DFT results

We ran r2SCAN-D4//ωB97X-D3(BJ) on the gas-phase dissociative electron attachment e⁻ + HfMeF2 → HfMeF⁻ + F (remark: not checked against measurements) and found that its thermochemical threshold energy at 0 K is 6.43 eV.